Computed values

Nb3PdAu (I4mm) / r²SCAN / imaginary part of the dielectric constant due to interband transitions at 3 eV: 22 / imaginary part of the dielectric constant due to interband transitions at 5 eV: 13
RuRh6Pd (P4/mmm) / r²SCAN / imaginary part of the dielectric constant due to interband transitions at 0.5 eV: 234 / imaginary part of the dielectric constant due to interband transitions at 0.75 eV: 147 / imaginary part of the dielectric constant due to interband transitions at 1 eV: 87 / imaginary part of the dielectric constant due to interband transitions at 1.25 eV: 61 / imaginary part of the dielectric constant due to interband transitions at 1.5 eV: 47 / imaginary part of the dielectric constant due to interband transitions at 2 eV: 31